Computed values

crystal  space group  case  functional  remark  result
Pd8S  R-3m  -  r²SCAN  -  cell volume per atom 15.8 Å³ per atom
Ni4MnGe3O12  R-3  -  r2SCAN+U  -  B0 213 GPa
monoclinic V2PbCaO8  C2/m  -  r2SCAN+U  -  magnetization M 0.00 μ_B/atom
trigonal Ca10O26P6  P-3  -  r²SCAN  -  self-trapped hole (STH) binding energy 1.63 eV; self-trapped hole level depth 3.17 eV; depth of the self-trapped hole level on O 3.17 eV
orthorhombic Al2Li2SiAs4  Pnma  -  r²SCAN  -  calculated E_gap 1.37 eV
Li10Mg3Zn7N10  Pmn21  -  r²SCAN  -  heat of formation -0.50 eV atom⁻¹
triclinic Be3ZnCdS5  P1  -  HSE06  -  calculated E_gap 4.19 eV
orthorhombic BiPbRbTeO6  Pmn2_1  -  r²SCAN  -  E_compound − E_competing phases 5 meV atom⁻¹
orthorhombic CrCa2O4  Pbam  (0 0 1) face  r²SCAN  -  vacuum work function 4.20 eV
monoclinic HgPd5  C2/m  -  LDA  -  modulus of rigidity (G) 50 GPa; Young's modulus E 138 GPa
rhombohedral TiCaO3  R-3c  element: O, temperature: 1200, vacancies: 2  PET-MAD corrected by r2SCAN+U, by classical dynamics  -  log10 of the O tracer diffusion coefficient (or its upper bound) at 1200 K with 2% O vacancies, from MD with a DFT-corrected potential -6.49 cm²/s; log σ_ion (or upper bound) for O at T = 1200 K and 2% O-site vacancy concentration -0.80 log₁₀ of S/cm; activation energy of oxygen self-diffusion with 2% vacancies on the oxygen sublattice from molecular dynamics with a DFT-corrected interatomic potential 0.49 eV
tetragonal GeV2O6  P4_2/mnm  -  r2SCAN+U  -  heat of formation -2.28 eV atom⁻¹
CsBeSiH5  Pnnm  -  G0W0 from r2SCAN (with r2SCAN's spin-orbit coupling added)  -  calculated minimum direct band gap (G0W0+SOC) 6.04 eV; calculated Eg,dir − Eg (G0W0+SOC) 0.00 eV
3R-CuYO2  -  -  r²SCAN  -  magnetization M 0.00 μ_B/atom
monoclinic Mn31LiSi8B12  Pm  (0 0 1) face  r²SCAN  on the LiMn3 side of (001), next to Mn  activation barrier Ea for N2(ads) dissociation calculated with the r2SCAN functional 0.60 eV
tetragonal Sn2Al3RbAs6  I-4m2  -  r2SCAN+rVV10  -  magnetization M 0.00 μ_B/atom